Calculated properties

Crystal	Space group	Method	Shear modulus [GPa]	Young's modulus [GPa]
SrLaMgRuO6	Pc	r2SCAN	79	201
MnCaSrO4	I4mm, no. 107	r2SCAN+U	90	224
Zr8O3N	C2/m, no. 12	r2SCAN	100	252
MnRa2S3	Pnma, no. 62	r2SCAN+rVV10	25	64